- Ru3Ni4 in I4/mmm, #139: r2SCAN bulk modulus 248 GPa
- Mg4Sb2O9 in P-3c1, #165: r2SCAN bulk modulus 156 GPa